Computed values

a free-standing (001) film of 6 cation layers cut from polar orthorhombic (Pca21) Hf0.5Zr0.5O2, polar axis c, Hf and Zr in alternate planes, with 2 NH3 taken up on each face per 26 Å² cell, faces named by its polarization as cut
functional: r2SCAN+rVV10
remark: not checked against measurements; the film left that phase as it relaxed, and what it became depends on the search
d_avg(NH2–cation) for 2-fold coordination at the negative polar surface: 2.19 Å
mean atoms-in-molecules (AIM) charge of NH2 shared by 2 cations on the negatively poled face: -0.57 e
d_avg(NH3–cation) for 1-coordinate NH3 at the negative polar surface: 2.34 Å
mean Bader charge of NH3 ligands bound to 1 cation on the face at the negative end of the polarization: 0.04 e
⟨dM–O⟩ for μ_2-O at the negative polar surface: 1.99 Å
average net Bader charge of O with 2 cation neighbors at the P− surface: -1.26 e

a free-standing (110) film of 6 cation layers cut from tetragonal (P42/nmc) HfO2, indexed on a 3.6 × 3.6 × 5.2 Å cell, with 2 NH3 taken up on each face per 26 Å² cell
functional: r2SCAN+rVV10
remark: not checked against measurements; the film left that phase as it relaxed, and what it became depends on the search; the phase may yet survive in DFT
mean surface M–(μ_2-NH2) distance: 2.33 Å
average Bader charge of surface NH2 bonded to 2 cations: -0.65 e
average metal–NH3 bond length of surface μ_1-NH3: 2.47 Å
average Bader charge on surface NH3 species coordinated to 1 metal atom: 0.03 e
mean bond distance from surface O to its 2 nearest-neighbor cations: 1.99 Å
Bader partial charge averaged over surface oxygen atoms bridging 2 cations: -1.27 e